| Compound | System | Method | Remark | Log10 of the uptake rate on Mo(110) over that on HfO2 (150 °C) | Log10 of the uptake rate on Mo(110) over that on HfO2 (250 °C) |
|---|---|---|---|---|---|
| bare Mo(110) versus amorphous HfO2 with 6.7 OH per nm² | initial uptake of tetrakis(dimethylamido)hafnium after the inhibitor butylphosphonic acid (100 Pa; a layer with a one-molecule gap in each cell wherever it stays), precursor at 10 Pa | transition-state theory on optB88-vdW//r2SCAN+rVV10 (no better than guessing on published processes) | r2SCAN+rVV10 missed its lab check on sticking probabilities; first steps on ideal surfaces, not a film's selectivity; one patch of a glass that a learned potential made; this approach missed its lab check on selectivity; uptake on HfO2 may be too high; uptake on Mo(110) may be too low | -46.1 | -38.9 |